Calculated properties

formula  symmetry  system  method  remark  result
aqueous reaction Si(CH3)3(OSi(OH)3) + H2SO4 → Si(CH3)3(OS(O)2(OH)) + Si(OH)4  -  1 M undissociated species in pure water, implicit solvent only  PBE0-D3(BJ)/SMD//B3LYP-D4  checked against only a few measurements  ΔrG(25 °C) -5.6 kJ mol⁻¹
amorphous InGaZnO4  -  In atom (with a share of the trapped electrons; neighbours O at 2.17, 2.19, 2.26, 2.30 and 2.31 Å; nearest metal In at 2.97 Å; 3.21 Å from the defect) at interstitial H (charge -1; as a hydroxyl; nearest metals Ga at 2.5 Å, Ga at 2.5 Å, Ga at 2.8 Å, Ga at 2.9 Å and In at 3.0 Å)  DFT-r2SCAN  not checked against measurements; a learned potential made the glass; metals trap two of the electrons, and in HSE06 such forms are almost never as stable as charge +1; includes a lasting rearrangement of the glass; without the cell's charged background, about 0.2 eV higher per unit of positive charge; with the core hole its sign may differ  initial-state In 1s binding energy relative to the average for indium in the defect-free film 0.31 eV; initial-state In 1s core-level binding energy shift relative to the same atom in the defect-free structure 0.46 eV
gaseous ZrF4 in the saturated vapor over solid ZrF4  -  framework structure, space group P42/m, 8 formula units per primitive cell  r2SCAN-D4//rev-vdW-DF2  the same calculation in rev-vdW-DF2 missed its lab check on differences between like compounds; melting and decomposition are ignored  mole fraction at the temperature giving a vapor pressure of 1 Torr 1
gaseous GaMe(NH2)  -  name: amido(methyl)gallium  CCSD(T)//ωB97X-D3(BJ)  not checked against measurements  vertical IP 7.47 eV; adiabatic ionization energy 6.31 eV; electron affinity at the fixed neutral geometry 0.81 eV; adiabatic electron affinity (EA_a) 1.21 eV; anion VDE 1.52 eV
stepped Ru(10-15) with one Ru atom at a depth of 0.8 Å replaced by N  -  N does not stay on-site when relaxed  RPBE on rescaled rev-vdW-DF2 geometries  the same calculation in rev-vdW-DF2 missed its lab check on pure metals; metastable, as a structure with a displaced host atom lies over 1 eV lower  E_form(N_Ru) with respect to NH3(g) − 3/2 H2(g) and solid Ru 2.10 eV; impurity segregation energy, E(this site) − E(same site type 3.9 Å deep) -1.77 eV
Cp ligand loss from Al(CH3CH(CH2)CH3)(Cp)* to give Al(CH3CH(CH2)CH3)* and adsorbed Cp on Al/Ir-terminated IrAl(110)  -  -  rev-vdW-DF2  this method puts whole depositions too far uphill  reaction energy for separately adsorbed reactants and products 0.10 eV
clean α-Al2O3(0001) surface  -  surface Al atom (bonded to 3 O, and to N of the adsorbate; 0.3 Å above the adsorbate-free surface's top heavy atom; one of 3 alike) beside intact adsorbed Zr(NMe2)4, surface coverage 0.73 nm⁻²  PBEsol ΔSCF on r2SCAN+rVV10 geometries  its lab check passed, but had no case like this  Al 2p3/2 binding energy shift relative to the substrate peak -0.54 eV
amorphous In-Ga-Zn oxide (In:Ga:Zn = 1:3:2)  -  O atom (bonded to 1 In and 2 Ga; 2.56 Å from the defect) at interstitial H (charge -1; as H on metal; nearest metals Zn at 1.6 Å, Ga at 2.2 Å, Zn at 2.7 Å, Ga at 2.9 Å and In at 3.0 Å)  LAK on r2SCAN geometries  such values missed their lab check; a learned potential made the glass; usually not the lowest form at this charge  NQCC C_Q for ¹⁷O 4.89 MHz
wurtzite AlN  P63mc  C on N's site, in the growth that favours it most, with chemical potentials relative to the elements of 0 eV for C and -2.87 eV for N  r2SCAN with HSE06 band edges  not checked against measurements  defect formation energy at the valence band maximum (q = +2) 1.66 eV; defect formation energy at the valence band maximum (q = +1) 1.35 eV; defect formation energy at the valence band maximum (q = 0) 2.21 eV; defect formation energy at the valence band maximum (q = -1) 4.09 eV; defect formation energy at mid-gap 1.29 eV
gaseous RuBr2  -  -  ωB97M-V//PBE0-D3(BJ)  spin-orbit coupling is treated only roughly  ground-state spin multiplicity, M = 2S + 1 5
clean W(110) surface  -  reaction [C4H3N]H* + HfCp(NMe2)3 → [C4H3N]Hf(C5H5)(NMe2)2* + HNMe2 (HfCp(NMe2)3 = (cyclopentadienyl)tris(dimethylamido)hafnium) at a full inhibitor layer of pyrrole (bound by pyrrole → C4H4N* + ½ H2; 4.7 per nm²), 1.48 nm² supercell  rev-vdW-DF2//r2SCAN+rVV10  not checked against measurements  E(adsorbed products) − E(separated reactants) 0.43 eV; energy of the separated products relative to the separated reactants 0.52 eV
bilayer of α-In2Se3-type Ga2Se3 (fourfold side down) on α-In2Se3-type Ga2Se3 (fourfold side up) in AcBbA AbBcA stacking  -  anion positions in capital letters, lowest atomic plane first  HSE06-D3(BJ) on r2SCAN+rVV10 geometries  not checked against measurements; sensitive to the layer spacing, which this method didn't relax  ΔE_stack vs. AcBbA BcCaB 114.28 meV per unit cell